| Crystal | Space group | Functional | Real dielectric function ε$_{1}$(633 nm) | Absorptive part ε$_{2}$ of the complex permittivity for 633 nm light |
|---|---|---|---|---|
| TiRhPt3 | C2/m | r2SCAN | 2.0 | 37 |
| Au8In3Ge2 | C2/m | r2SCAN | -19 | 22 |
| Sc$_{3}$Cu$_{4}$Si$_{2}$ | P-62m, hexagonal | r2SCAN | 4.8 | 20 |
| Hf3Fe2Ru | P4/mmm | r2SCAN | 9.3 | 19 |
| Ta5Ni4P4 | I4/m | r2SCAN | 4.8 | 21 |
| SbSe$_{2}$ | P-3m1, trigonal | r2SCAN+rVV10 | 8.2 | 5.0 |
| HfTi$_{3}$C$_{2}$Sb$_{2}$ | P3m1, trigonal | r2SCAN | -3.6 | 21 |
| BaV$_{2}$As$_{2}$ | I4/mmm, tetragonal | r2SCAN | 4.5 | 6.6 |
| La$_{4}$SbSeS$_{2}$ | P2/m, monoclinic | r2SCAN+rVV10 | 2.6 | 2.9 |
| Rh$_{5}$CuGa$_{4}$ | P4/mmm, tetragonal | r2SCAN | 0.65 | 19 |
| ZrNbNi$_{6}$ | P-6m2, hexagonal | r2SCAN | 13 | 43 |
| quaternary Heusler VFeCoAl | F-43m, cubic | r2SCAN | 16 | 29 |